{"compound": "CdAu2GeS3Se", "space_group": "Cm", "method": "HSE06", "lowest optical-branch frequency at the BZ center (negative for an imaginary mode) [1/cm]": 11.23}
{"compound": "Mn2N", "space_group": "P63/mmc", "system": "+3.6% (0001) biaxial strain, out-of-plane dimension fixed", "method": "r2SCAN", "remark": "without LO-TO splitting", "highest-frequency Γ mode without LO–TO splitting [1/cm]": 521}
{"compound": "Al2Co3Mg", "space_group": "P4/mmm", "method": "PBEsol", "atomic volume [Å³/atom]": 11.9}
{"compound": "InZrSeS", "space_group": "R3m", "method": "MACE-MPA-0 (machine-learned potential)", "compression modulus [GPa]": 26}
{"compound": "Ta3NbHf2C6", "space_group": "P3m1", "system": "on the lattice of Ta3NbTi2C6", "method": "HISS", "density of states within about 0.4 eV of the Fermi energy [states/eV per atom]": 0.204}
{"compound": "AlAu2Cd", "space_group": "Cm", "method": "LDA", "density of states within about 0.2 eV of the Fermi energy [states/eV per atom]": 0.258, "average band velocity magnitude at E_F [10⁵ m/s]": 10.33}
{"compound": "CdAg2GeS2Te2", "space_group": "Fmm2", "method": "PBEsol", "compression modulus [GPa]": 54}
{"compound": "skippenite (Bi2Se2Te)", "system": "+1.2% shear, axes [1-100] and [11-20]", "method": "r2SCAN+D3(BJ)", "mean nearest-neighbour distance [Å]": 2.935, "shortest bond length from Bi to its first coordination sphere [Å]": 2.862, "distance from Bi to its farthest first-shell neighbor [Å]": 3.235}